First-principles data

Within rev-vdW-DF2, the W vacancy in free-standing monolayer 2H-WS2 under 4% biaxial tensile strain is found to have a preferred charge state when the Fermi level lies at the middle of the band gap of 0.00 e.
substitutional Pb on the Sn site in freestanding 1T-SnS2 monolayer was studied in dielectric-dependent range-separated hybrid r2SCAN, where its preferred charge state when the Fermi level lies at the middle of the band gap equals 0.00 e, its q_max (stable charge states) equals 0.00 e and its most negative stable charge state equals -2 e.
Within dielectric-dependent range-separated hybrid r2SCAN, Te on Se's site in free-standing monolayer GaSe is found to have a preferred charge state when the Fermi level lies at the middle of the band gap of 0.00 e and a sole stable charge state of 0.00 e.
Within dielectric-dependent range-separated hybrid r2SCAN, Ga adsorbed on free-standing single-layer GaS is found to have a preferred charge state when the Fermi level lies at the middle of the band gap of 1 e, a q_max (stable charge states) of 1 e and a most negative stable charge state of -1 e.